crystal  method  remark  lg(k_fwd/s⁻¹) at 200 °C  lg(k_fwd/s⁻¹) at 300 °C  lg(k_fwd/s⁻¹) at 400 °C  300 °C reverse rate constant, log10(k/s⁻¹)
the reaction cyclo[CCCHCH(O)CH]* → CHCCCHCHO* on Rh(100)  harmonic transition-state theory on r2SCAN+rVV10//rev-vdW-DF2  the same calculation in rev-vdW-DF2 missed its lab check on barriers  1.4  3.6  5.2  -4.2